DFT results

Calculations on the gas-phase dissociative electron attachment e⁻ + BBrI2 → BBrI + I⁻ with CCSD(T)//ωB97X-D3(BJ) (remark: not checked against measurements) yield a thermochemical threshold energy at 0 K of 0.35 eV.
With r²SCAN+rVV10, we obtain for the reaction Si-O + NH3 → Si-NH2 + H-O of one molecule with one Si-O bond in amorphous phase of Al$_2$SiO$_5$ (at one 1.57 Å bond picked as typical, with the attacked Si bonded to 4 O, and the leaving O to 1 Si and 1 Al at an angle of 162° to the bond, in the product) (remark: a learned potential made the glass; other bonds change too; the attacked bond doesn't fully break) a distance from the attacked Si to the leaving O of 1.77 Å, a distance from the attacked Si to the molecule's N of 1.85 Å, a distance from the molecule's N to the transferred H of 3.20 Å and a distance from the leaving O to the transferred H of 0.98 Å.
With r2SCAN, we obtain for an O atom (bonded to 2 In, 1 Ga and 1 Zn; 3.53 Å from the defect) at an O vacancy (charge +2; the missing O was bonded to 3 In and 1 Ga; nearest metals In at 2.4 Å, In at 2.6 Å, Ga at 2.7 Å, In at 3.0 Å and Zn at 3.6 Å) in low-density non-crystalline InGaZnO$_4$ (mass density 4.75 g/cm³) (remark: such values missed their lab check; a learned potential made the glass; the structure isn't a minimum in HSE06; includes a lasting rearrangement of the glass) a quadrupole coupling C_Q of ¹⁷O of 1.71 MHz and a field-gradient asymmetry η of 0.81.
Calculations on Hf$_{0.5}$Zr$_{0.5}$O$_2$:Mn (6.25 cat%) in the monoclinic P21/c phase with compensating V_O on 3.12% of sites (stress-free, one quasi-random Hf15Zr15Mn2O62 cell) with r²SCAN+rVV10 yield a mean Bader charge of Mn of 1.51 e, a mean Bader charge of Hf of 2.72 e, a mean Bader charge of Zr of 2.68 e and a mean Bader charge of O of -1.35 e.
With HSE06 on r²SCAN geometries, we obtain for an O atom (bonded to 1 In and 2 Ga at 1.86 to 2.25 Å) in amorphous indium gallium oxide with an atomic In:Ga ratio of 3:1 (defect-free, quenched sample 1) (remark: such values missed their lab check; a learned potential made the glass) a quadrupole coupling C_Q of ¹⁷O of -4.04 MHz.
With r²SCAN+rVV10, we obtain for wurtzite GaN alloyed with La at 8.33% of the cation sites ((0001) film at 0% biaxial strain, one quasi-random Ga44La4N48 cell) (remark: not checked against measurements) an electromechanical coupling kt² of 2.2 %.
Calculations on the H$_2$O$_2$/InP(110) adsorption system with a bare substrate (coverage 0.68 per nm², intact) with r²SCAN+rVV10 (remark: at best metastable, as a reacted form is lower in r2SCAN+rVV10) yield a shortest bond from adsorbate O to surface In of 2.36 Å, a largest change in O-H bond length on adsorption of 0.023 Å and a largest change in O-O bond length on adsorption of -0.006 Å.
Calculations on the band of the Ge-H stretch of GeH bonded to three Si (one mode per cell) at the reacting site before the step Cl* + H* → HCl(g) (at the two atoms of one dimer (Si-Cl and Ge-H)) on otherwise clean Si(001)-2×1 (2.4 nm² cell) with rev-vdW-DF2 (remark: not checked against measurements) yield an infrared intensity (per cell, field normal to the surface) of 16 km/mol.
Calculations on c-CH$_2$CH$_2$CH$_2$CH$_2$CH$_2$ on CoAl(110) with mixed Al/Co termination with detailed balance with unit sticking on r²SCAN+rVV10//rev-vdW-DF2 (remark: the same calculation in rev-vdW-DF2 missed its lab check on binding energies; the slab's lower magnetic state isn't used) yield a log10 of the desorption rate constant in s⁻¹ (200 °C) of 9.8, a log10 of the desorption rate constant in s⁻¹ (300 °C) of 10.9 and a log10 of the desorption rate constant in s⁻¹ (400 °C) of 11.6.
With HSE06-D3(BJ)//r²SCAN+rVV10, we obtain for the reaction MoCl5 → MoCl5* (in which the surface's Si-N bond parts) on amorphous Si$_3$N$_4$ film surface with NH$_2$ and NH site densities of 4.3 and 4.3 nm⁻², respectively (1.16 nm² cell) (remark: r2SCAN+rVV10 missed its lab check on barriers; its edge-sharing tetrahedra may be unusually reactive; one patch of a glass that a learned potential made; the slab has a lower form) a transition-state energy (relative to the separated reactants) of -1.20 eV.
With binary-encounter-Bethe (BEB) theory on Hartree-Fock orbitals with an ωB97M-V threshold, we obtain for gaseous GaH2(NiPr2) (name: (diisopropylamido)dihydridogallium) (remark: not checked against measurements) a peak total electron-impact ionization cross section of 21.6 Å² and an electron energy at the peak of the ionization cross section of 76 eV.
Calculations on gaseous CoHF2⁻ (anion of: difluorohydridocobalt) with ωB97M-V//ωB97X-D3(BJ) yield a ground-state spin multiplicity of 4.
With HSE06 ΔSCF on r²SCAN+rVV10 geometries, we obtain for a Ge atom (in Cl3Ge; bonded to 3 Cl, and to O of the surface) of reacted GeCl4 (split into Cl3Ge (on Al and O) and Cl (on Al)) on clean α-Al$_2$O$_3$(0001) (coverage 0.73 per nm²) (remark: not checked against measurements; a 3p hole stands in for the 3d one; other products may be lower; less sure, as electrons probably drifted into a level that the hole pulls down) a core-level Ge 3d5/2 binding-energy shift (relative to Ge bonded to 4 Cl in gaseous GeCl4) of -1.26 eV.
Calculations on a Zn atom (bonded to 5 O; 2.57 Å from the defect) at interstitial H (charge +1; as a hydroxyl; nearest metals Zn at 2.3 Å, Zn at 2.4 Å, Zn at 2.4 Å, Zn at 2.6 Å and Zn at 2.6 Å) in amorphous indium zinc oxide with an atomic In:Zn ratio of 1:3 with HSE06 on r²SCAN geometries (remark: such values missed their lab check; a learned potential made the glass) yield a quadrupole coupling C_Q of ⁶⁷Zn of -27.5 MHz.
Calculations on a surface O atom (bonded to Hf, and to Hf of the adsorbate; accepting an H bond from O; level with the adsorbate-free surface's top heavy atom) beside the adsorbed product of the step O-Hf(NEtMe)3* → O-HfH(NEtMe)2* + MeN=CHMe (earlier: Hf(NEtMe)4 binds at O-H and loses NEtMe as HNEtMe) on OH-terminated m-HfO$_2$($\bar{1}$11) (terminal OH: 2.3 nm⁻², bridging OH: 2.3 nm⁻²) (coverage 0.76 per nm²) with r²SCAN on r²SCAN+rVV10 geometries (remark: the product may have lower forms) yield a Bader charge of O (ground state) of -1.23 e and a Bader charge of O (with the core hole, counting its charge) of -0.74 e.
Calculations on a vacancy of B beside a vacancy of N in free-standing monolayer h-BN with rev-vdW-DF2 (remark: not checked against measurements) yield a binding energy (positive if they attract) (between neutral defects) of 6.49 eV.